First-principles data

TASK predicts that an N dangling bond (backed by two Si and one Al) near the interface of Si3N4 on the polar faces of Al0.25Ga0.75N (1.1 Å into the amorphous Si3N4 from interface 1, the metal face, (0001), of Al0.25Ga0.75N against Si3N4) (remark: one site in one model; the glass itself may hold the carrier; the carrier is trapped on other atoms nearby; the same calculation in HSE06 missed its lab check) has a 0/-1 trap level above the Al$_{0.25}$Ga$_{0.75}$N valence band edge of 0.82 eV.